Simulation summary

DFT-r2SCAN predicts that neutral V_Te (4-fold site) in Cs2Te3 (Immm, no. 71) (35-atom supercell) (remark: doubtful: the moment doesn't fit the electron count, so bands are partly filled on this k-mesh) has a net μ_spin per cell of 0.994 μ_B and a highest spin moment of any atom of 0.072 μ_B. HSE06+D3(BJ) gives Na_Hf in CdI2-type hafnium ditelluride (1 of 9 replaced) a substitutional energy of 2.99 eV. DFT (LDA) predicts that a (0001) film of Fe2Co3 (about 8 Å thick ({111} on the underlying cubic axes)) has a magnetic moment per atom of 2.06 μ_B/atom. DFT-PBEsol predicts that a CoIr2Ru(0 1 0) slab (Cm, no. 8) (slab thickness = 5.4 Å) has an average nearest-neighbour interatomic distance of 2.496 Å, a film thickness measured between the outermost atomic centers of 3.834 Å and a shortest nearest-neighbor distance of 2.465 Å. DFT-PBEsol predicts that La_W in alpha-tungsten trioxide (P4/nmm, no. 129) (1 of 8 replaced) has a net μ_spin per cell of 3 μ_B and a highest spin moment of any atom of 0.840 μ_B. sX-LDA gives Bi2Sb2STe5 (P2/m, no. 10) (remark: doubtful: the gap is so narrow that the bands may be inverted) an electron effective mass m* of 0.10 m_0. OFR2 gives V3Ti (P4/nmm, no. 129) a density of states within about 0.2 eV of the Fermi energy of 1.739 states/eV per atom. HSE12s+SOC gives InNiMg (Pnma, no. 62) a calculated band-gap energy of 0.00 eV. DFT-r2SCAN gives the (110) surface of TiMnFeCo (F-43m) (8.1 Å film) (remark: doubtful) an average nearest-neighbour interatomic distance of 2.473 Å, a film thickness measured between the outermost atomic centers of 6.452 Å and a shortest nearest-neighbor distance of 2.431 Å. SCAN+rVV10 gives neutral V_Ir in IrTi2Ge2 (P4/mnc, no. 128) (40-atom supercell) a density of states within about 0.4 eV of the Fermi energy of 0.666 states/eV per atom. SevenNet-l3i5 (machine-learned potential) predicts that Cu_Ni (3-fold site) in Ni3NbTi4Ge4 (Pm, no. 6) (1 of 6 replaced) has a substitutional energy of 0.72 eV. DFT (LDA) gives Bi5PbSnBa4 (Pm, no. 6) a formation energy from the elements of -0.76 eV atom⁻¹.